* cubic GaIrRuFe (space group F-43m, cubic): r²SCAN mean Bader basin volume (Fe) 9.5 Å³, mean Bader basin volume (Ru) 15.5 Å³, mean Bader basin volume (Ir) 18.3 Å³, mean Bader basin volume (Ga) 10.3 Å³
* tetragonal FeMgGe4 (space group I4/mcm, tetragonal): r²SCAN mean Bader basin volume (Mg) 5.8 Å³, mean Bader basin volume (Fe) 13.1 Å³, mean Bader basin volume (Ge) 19.9 Å³
* rhombohedral AlAg3 (space group R3, rhombohedral): r²SCAN mean Bader basin volume (Ag) 18.7 Å³, mean Bader basin volume (Al) 10.9 Å³
* Zr2NiRu (space group P4/mmm): r²SCAN mean Bader basin volume (Zr) 13.8 Å³, mean Bader basin volume (Ni) 18.1 Å³, mean Bader basin volume (Ru) 21.8 Å³
* orthorhombic Zn2Ag2La3Si4 (space group Immm, orthorhombic): r²SCAN mean Bader basin volume (La) 22.8 Å³, mean Bader basin volume (Ag) 19.3 Å³, mean Bader basin volume (Zn) 19.2 Å³, mean Bader basin volume (Si) 22.0 Å³
* trigonal AlCo8Zr3 (space group P3m1, trigonal): r²SCAN mean Bader basin volume (Zr) 13.5 Å³, mean Bader basin volume (Co) 13.8 Å³, mean Bader basin volume (Al) 11.4 Å³
* cubic Gd2EuO4 (space group Fd-3m, cubic): r²SCAN mean Bader basin volume (Eu) 22.6 Å³, mean Bader basin volume (Gd) 14.9 Å³, mean Bader basin volume (O) 16.9 Å³
* Ca2BiSbO6 (space group P21/m): r²SCAN mean Bader basin volume (Ca) 12.1 Å³, mean Bader basin volume (Bi) 17.1 Å³, mean Bader basin volume (Sb) 9.6 Å³, mean Bader basin volume (O) 14.4 Å³